{"compound": "bare CoSi2(111), ending in a Si-Co-Si trilayer", "system": "surface Co atom (bonded to 7 Si, and to Mo of the adsorbate; 0.5 Å below the adsorbate-free surface's top heavy atom) beside intact adsorbed MoO2Cl2, coverage 0.91 per nm²", "method": "RPBE ΔSCF on r²SCAN+rVV10 geometries", "remark": "its lab check passed, but had no case like this; partly dissociated, with a bond stretched by over 18%; its calibration, in a metal, may not carry over", "binding energy E_b of the cobalt 2p3/2 level with respect to the Fermi energy after calibration to one experimental line [eV]": 778.49}
{"compound": "PH₃ adsorbed on the Al/Ir-terminated IrAl(110) surface", "method": "detailed balance with unit sticking on rev-vdW-DF2", "remark": "this method missed its lab check on binding energies", "desorption rate constant at 200 °C, log10(k/s⁻¹)": -2.1, "desorption rate constant at 300 °C, log10(k/s⁻¹)": 0.9, "desorption rate constant at 400 °C, log10(k/s⁻¹)": 3.1}
{"compound": "hydroxylated (1̄11) surface of monoclinic ZrO₂ with 4.5 bridging OH groups per nm²", "system": "N atom (in C6H18HfN3; bonded to 2 C and Hf, and to Zr of the surface; one of 2 alike) of the adsorbed product of the step O-H* + Hf(NMe2)4 → O-Hf(NMe2)3* + HNMe2, adsorbed at a surface density of 0.75 × 10¹⁴ per cm²", "method": "HSE06 ΔSCF on r²SCAN+rVV10 geometries", "remark": "its lab check passed, but had no case like this; the product may have lower forms", "binding energy E_b of the nitrogen 1s level with respect to the vacuum level of the surface without adsorbates (calibrated to one measured line) [eV]": 402.75}
{"compound": "amorphous In2O3", "system": "O atom (neighbours In at 2.09 Å (which has 4 O), In at 2.12 Å (5 O), In at 2.20 Å (7 O), In at 2.54 Å (5 O); 2.68 Å from the defect) at interstitial H (charge -1; as H on metal; nearest metals In at 1.9 Å, In at 1.9 Å, In at 2.7 Å, In at 2.7 Å and In at 3.4 Å)", "method": "LAK ΔSCF on r²SCAN geometries", "remark": "not checked against measurements; a learned potential made the glass; usually not the lowest form at this charge; includes a lasting rearrangement of the glass; without the cell's charged background, about 0.2 eV higher per unit of positive charge", "ΔE_B(O 1s) with respect to the pristine-film O average [eV]": -0.04}
{"compound": "gaseous Ir(OH)⁻", "system": "quartet, anion of: hydroxoiridium", "method": "r²SCAN-D4//ωB97X-D3(BJ)", "remark": "a ground state's spin is unsure", "electronic energy difference E(doublet) − E(quartet) [eV]": 0.11}
{"compound": "non-crystalline In–Ga–Zn oxide with [In]:[Ga]:[Zn] = 1:2:1", "system": "O atom (of those within 4 Å) whose 1s level changes most at an O vacancy (charge +2)", "method": "r2SCAN", "remark": "such values missed their lab check; a learned potential made the glass; some sites include a lasting rearrangement of the glass", "site-averaged magnitude of C_Q for ¹⁷O (16 sites) [MHz]": 4.08, "minimum absolute nuclear quadrupole coupling constant C_Q of oxygen-17 among 16 sites [MHz]": 1.73, "¹⁷O C_Q magnitude (max of 16 sites) [MHz]": 5.92, "1σ variation over 16 sites in the unsigned ¹⁷O NMR quadrupolar coupling C_Q [MHz]": 1.36}
{"compound": "(210) AlNi surface", "space_group": "Pm3̄m, #221", "system": "unreconstructed, vicinal to (110), most stable step-edge termination (PBEsol, mid-range chemical potentials), lowest-coordinated atom 8-fold Al, excess of 0.5 Al atoms per period relative to bulk plus terraces", "method": "PBEsol", "remark": "not checked against measurements", "surface energy γ (chemical potentials midway between the pure elements' limits) [J m-2]": 2.01}
{"compound": "the gas-phase reaction SnCl2(AsH3) → SnCl2 + AsH3", "method": "ωB97M-V//PBE0-D3(BJ)", "remark": "not checked against measurements", "BDE_298 [kJ mol⁻¹]": 32.7, "ΔG_r at 298 K and 1 bar [kJ mol⁻¹]": -5, "ΔG_r at 500 K and 1 bar [kJ mol⁻¹]": -33, "ΔG_r at 700 K and 1 bar [kJ mol⁻¹]": -61}
{"compound": "MoP", "space_group": "P6̄m2, #187", "system": "free-standing wire, 0.81 nm across and running along [101̄0],, periodic Mo₁₀P₁₀ cell of 20 atoms, current parallel to the wire, at 300 K", "method": "PBEsol on rescaled r²SCAN geometries", "remark": "not checked against measurements; partly reconstructed from the ideal cut", "Sharvin conductance at a Fermi-level offset of -0.2 eV [G₀]": 1.89, "Sharvin conductance at a Fermi-level offset of -0.1 eV [G₀]": 1.39, "Sharvin conductance at a Fermi-level offset of +0.1 eV [G₀]": 0.949, "Sharvin conductance at a Fermi-level offset of +0.2 eV [G₀]": 1.48}
{"compound": "bare (0001) surface of α-Al₂O₃", "system": "etch step PF3(g) → F (on 1 Al) + PF2 (on 1 Al and 1 O) (PF3 breaking its P-F bond), A_cell = 1.37 nm²", "method": "r²SCAN+rVV10", "slab HOMO energy vs. vacuum before the reaction step [eV]": -6.70, "energy of the lowest unoccupied state of the initial slab, referenced to vacuum [eV]": -1.34, "dipole change Δμ per cell along the outward surface normal (TS minus starting surface) [e Å]": -0.01}
{"compound": "a-InGaZnO₄ at a low density of 4.75 g/cm³", "system": "Ga atom (bonded to 4 O at 1.78 to 1.92 Å), pristine structure from quench run 5", "method": "r²SCAN with semicore states", "remark": "such values missed their lab check; a learned potential made the glass", "⁷¹Ga quadrupole coupling C_Q (eQV_zz/h) [MHz]": -23.0}
{"compound": "missing O atom near the interface of amorphous HfO₂ with amorphous In₂O₃", "system": "6.5 Å into the amorphous In2O3 from interface 1, total charge +2, reaction: H in the O vacancy + H on a nearby anion → the vacancy + H2", "method": "HSE06", "remark": "one path at one site in one model; may include a change elsewhere in the stack; the reactants have a lower arrangement; the products have a lower arrangement; not checked against measurements", "energy difference between final and initial states, E_f − E_i [eV]": 0.40}